Computed values

| formula | symmetry | system | functional | remark | result | experiment |
|---|---|---|---|---|---|---|
| monoclinic Ga2O3 | - | point defect Mg_Ga, 4i Wyckoff site, 6 O neighbours, mean distance 2.00 Å | r2SCAN with HSE06 band edges + a polaron self-interaction correction | the host's gap may be too narrow; this method missed its lab check | (0/1-) charge transition level above the VBM 1.28 eV; (0/1-) charge transition level below the CBM 2.92 eV | Ga2O3 (β, C2/m): defect level above the valence band 1.05 eV (for Mg, acceptor, peak specific to Mg doping, approximate, PICTS) |
| chlorine incorporated in place of oxygen in an amorphous In-Ga-O network (In-to-Ga ratio of 2 to 1) | - | site-averaged | HSE | a learned potential made the glass; not checked against measurements; some sites trap no further electrons; some of its traps are shallow in r2SCAN, and may ionise in a larger cell | (1+/1-) charge transition level below the CBM -1.01 eV | - |
| ZnGaInO4 | P2/m, no. 10 | point defect Cr_Ga, ordered cation arrangement, most stable geometry at each charge q | r²SCAN | not checked against measurements | (1+/0) charge transition level above the VBM 1.45 eV; pressure coefficient of the (+1/0) charge transition level with respect to the valence band edge -2 meV/GPa; pressure coefficient of the depth of the (+1/0) charge transition level below the conduction band edge 22 meV/GPa | - |
| m-HfO2 | - | C_O–C_O pair, charge -1, spin 1/2, on the O site with 4 Hf at a mean 2.20 Å and the O site with 3 Hf at a mean 2.08 Å, about C1 symmetry, nucleus: O with 3 Hf at 2.02 to 2.14 Å, 2.97 Å from the atom with the most spin | r2SCAN on HSE06 geometries | in a test radical the isotropic part was over 25% off the all-electron value | isotropic hyperfine parameter a for ¹⁷O -6.85 MHz; anisotropic part b of the ¹⁷O hyperfine interaction (A∥ = a_iso + 2b) -3.50 MHz | - |
| dissociative (e,2e) reaction of gas-phase PtOF leading to neutral PtO and the F⁺ ion | - | - | ωB97M-V//ωB97X-D3(BJ) | not checked against measurements; unsure, as CCSD(T) disagrees; a ground state's spin is unsure | thermochemical threshold E_th(0 K) 21.46 eV | - |
| Ru(C2H5)Cl3* → Ru(C2H4)Cl3* + H* on the Al-terminated RuAl(100) surface | - | - | r2SCAN+rVV10//rev-vdW-DF2 | this method puts whole depositions too far uphill; the program warned about an electronic state | energy of reaction with all species adsorbed separately 0.24 eV | - |
| H interstitial in amorphous In-Ga-Zn-O (In:Ga:Zn = 1:2:1) | - | number of atoms: 171, sample index: 1 | HSE06 (relaxed in HSE06) | a learned potential made the glass; not checked against measurements; the RPA puts such levels lower in energy | charge transition level ε(+1/-1) below the CBM using the lowest-energy site of each charge state (-1 state restricted to the hydride) -0.60 eV; (+1/-1) charge transition level below the conduction band minimum, between the most stable site of each charge state -0.51 eV | - |
| dissociative ionization of gaseous MgH(NH2) to MgH⁺ + NH2 + 2e⁻ by electron impact | - | - | PBE0-D3(BJ)//ωB97X-D3(BJ) | not checked against measurements | thermochemical threshold E_th(0 K) 10.48 eV | - |
| unsupported 5-cation-layer Hf0.5Zr0.5O2 (-111) slab cleaved from the monoclinic P21/c phase | - | layer-by-layer Hf/Zr alternation, 1 O per surface exchanged for F (2 F per O) in a 44 Å² cell | r2SCAN+rVV10 | not checked against measurements; the k-mesh can miss a band edge | IE (higher-E_vac face) 7.47 eV; ionization energy of the surface with the lower vacuum level 7.39 eV; electron affinity E_ea of the termination with the higher vacuum energy 3.06 eV; lower-vacuum-level-side electron affinity 2.98 eV; calculated band-gap energy (counting any surface states) 4.4 eV | - |
| hydroxylated α-Al2O3(0001), with 15.3 bridging OH per nm² | - | ordered monolayer of the silanetriol C8H20O3Si (O-H* + R-Si(OH)3 → O-Si(OH)2R* + H2O, R = octyl) | BEEF-vdW on rev-vdW-DF2 geometries | not checked against measurements; the silanes aren't cross-linked; a small difference, which magnifies errors | reaction energy ΔE_r per molecule inserted into the monolayer (from 3.41 to 5.11 molecules/nm², negative if downhill) 1.0 eV | - |
| Mo(C6H6) adsorbed on Mo(110) precovered with 8.0 O per nm² | - | 1.12 nm² cell | optB88-vdW//rev-vdW-DF2 | the same calculation in rev-vdW-DF2 missed its lab check on clean surfaces | formation energy relative to Mo(s), CH4(g) and H2(g) 5.68 eV | - |
| gaseous InH2(OEt)⁻ | - | doublet, anion of: ethoxodihydridoindium | ωB97X-D3(BJ) | - | Hirshfeld spin on the OEt group 0.07 | - |
| intermediate formed when TaCl5 undergoes gas-phase ligand exchange with AlH(CH3)2 to yield TaHCl4 and Al(CH3)2Cl | - | singlet spin state, old bonds retained alongside the new | ωB97X-D3(BJ) | - | Ta-Cl internuclear distance for the bond broken in going from reactants to products 2.54 angstrom; MBO of the Ta–Cl bond that breaks in the reaction 0.57; Al-H internuclear distance for the bond broken in going from reactants to products 1.73 angstrom; MBO of the Al–H bond that breaks in the reaction 0.34; Ta–H separation for the bond created by the reaction 1.88 angstrom; Ta-H Mayer bond order (bond formed by the reaction) 0.56 | - |
| Zn-Ti co-doped wurtzite AlN with 16.7% Zn and 16.7% Ti on the cation sites | - | (0001) film, ε_xx = ε_yy = -2%, single SQS cell (Al32Zn8Ti8N48) | LDA | not checked against measurements | c-axis longitudinal acoustic velocity with piezoelectric stiffening 9.43 km s⁻¹ | - |
| SiBr3Cl adsorbed on Si-terminated ZrSi2(021) (axes c < a < b) | - | - | r2SCAN+rVV10//rev-vdW-DF2 | the same calculation in rev-vdW-DF2 missed its lab check | surface binding energy of the adsorbate, E_b (negative if bound) -0.49 eV; ΔE_f [HCl(g)/SiH4(g)/HBr(g)/H2(g) reference] -3.66 eV | - |
| ZrAl3-type Pd3Tl | I4/mmm | r2SCAN structure | HSE06 + Boltzmann transport with a constant mean free path | the same calculation in r2SCAN missed its lab check | ordinary low-field Hall coefficient R_H for B ∥ a at 295 K (negative for electrons) 17.5 ×10⁻¹⁰ m³/C; ordinary weak-field Hall coefficient at 295 K with the field along the c axis (negative for electron-like carriers) 4.51 ×10⁻¹⁰ m³/C; ordinary R_H at 295 K (low-field limit, directional average, negative if electron-like) 13.2 ×10⁻¹⁰ m³/C | - |
| initially adsorbate-free Cu(111) slab with H added at an areal density of 6.1 nm⁻² | - | recoil ejection of H from the surface, outward normal impulse on an outermost hydrogen atom bound to the surface via 3 copper neighbors, recoil energy 2.816 eV, one trajectory in a 0.66 nm² simulation cell at 0 K | r2SCAN molecular dynamics | - | restoring force F acting on the recoiling H atom at 2.39 fs 1.74 eV/Å; restoring force F acting on the recoiling H atom at 5.28 fs 1.93 eV/Å; restoring force F acting on the recoiling H atom at 9.55 fs 0.83 eV/Å; restoring force F acting on the recoiling H atom at 14.9 fs 0.34 eV/Å | - |
| gas-phase reaction Ti(OiPr)4 + SiH4 → TiH(OiPr)3 + SiH3(OiPr) | - | - | ωB97M(2)//PBE0-D3(BJ) | not checked against measurements | reaction enthalpy change, ΔH_rxn (298 K) 70.4 kJ/mol | - |
| a-HfSiO4 | - | one H2O molecule, passing through a ring of 7 Si and 7 O at one periodic cell's bottleneck, centred 2.25 Å from the nearest atom of the undisturbed structure, closest contact 2.01 Å between H of the gas and O of the glass | r2SCAN+rVV10 | a learned potential made the glass; for the intact gas, which may also react with the glass; one of the path's saddles is unconfirmed, so the barrier may be too low; a lower path may be missing | hop length d over the migration barrier 3.4 angstrom; greatest start-to-end displacement of an atom of the glass matrix in the activated hop 0.8 angstrom; saddle-point energy of that single hop relative to its higher-energy endpoint (lower-precision settings) 0.06 eV; single-hop migration barrier from the deeper site (coarser settings) 0.64 eV | - |
| amorphous In-Zn oxide (In:Zn = 1:3) | - | O atom (neighbours Zn at 1.97 Å (which has 4 O), Zn at 2.00 Å (4 O), Zn at 2.05 Å (4 O), Zn at 2.16 Å (4 O); 1.97 Å from the defect) at an O vacancy (charge +2; the missing O was bonded to 2 In and 2 Zn; nearest metals Zn at 1.8 Å, Zn at 2.4 Å, In at 2.6 Å, Zn at 2.6 Å and In at 2.7 Å) | HSE06 ΔSCF on r2SCAN geometries | not checked against measurements; a learned potential made the glass; without the cell's charged background, about 0.2 eV higher per unit of positive charge | O 1s binding energy relative to the average for oxygen in the defect-free film 0.63 eV | - |
| MoP4 | C2/c, no. 15 | structure optimized with r2SCAN, axes chosen so that b > c > a | HSE06 + Boltzmann transport with a constant mean free path | the same calculation in r2SCAN missed its lab check; its Fermi surface is small, so slight doping could change this greatly; this method found a gap on its coarse mesh, which may be false | effective carrier density derived from the magnitude of the averaged Hall coefficient at 295 K 0.00831 ×10²² cm⁻³; carrier Hall mobility normalised to a mean free path of 1 nm at 295 K 2.55 cm²/Vs | - |
| HfVP | Pnma | r2SCAN structure, axes b < a < c | LAK + Boltzmann transport with a constant relaxation time | the same calculation in r2SCAN missed its lab check on Hall coefficients for a constant mean free path; a component's sign depends on the scattering that is assumed | ordinary low-field Hall coefficient R_H for B ∥ a at 295 K (negative for electrons) 1.04 ×10⁻¹⁰ m³/C; ordinary Hall coefficient for B ∥ b and ω_cτ ≪ 1 at 295 K (R_H < 0 for electrons) -3.88 ×10⁻¹⁰ m³/C; ordinary weak-field Hall coefficient at 295 K with the field along the c axis (negative for electron-like carriers) -6.07 ×10⁻¹⁰ m³/C; ordinary R_H at 295 K (low-field limit, directional average, negative if electron-like) -2.97 ×10⁻¹⁰ m³/C | - |
| the gas-phase dissociation NMe2Pr⁺ → CH2NMe2⁺ + C2H5 | - | parent molecule: N,N-dimethylpropylamine | ωB97M-V//ωB97X-D3(BJ) | not checked against measurements | 0 K dissociation energy 1.31 eV | - |
| 4H-SiC(0001) with a full monolayer of hydrogen atop the surface silicon atoms | - | surface Si atom (bonded to 3 C, and to Si of the adsorbate; 0.1 Å above the adsorbate-free surface's top heavy atom) beside the adsorbed product of the step Si-H* + SiMe3(NMe2) → Si-SiMe3* + HNMe2, θ = 1.02 nm⁻² | PBEsol ΔSCF on r2SCAN+rVV10 geometries | its lab check passed, but had no case like this; the product may have lower forms | BE(Si 2p3/2) relative to E_vac of the surface prior to adsorption (single-line experimental calibration) 105.36 eV; Si 2p3/2 relative binding energy (substrate line set to zero) -0.22 eV | - |